DFT results

At the DFT-PBE level, a (110) slab of rubidium fluosilicate (Rb2SiF6) in Fm-3m, cubic (6.1 Å slab) shows an EA of 1.49 eV.
According to DFT-PBE, a (110) slab of gallium sesquisulfide (Ga2S3) in Imm2, orthorhombic (13.7 Å slab) has an EA of 4.05 eV.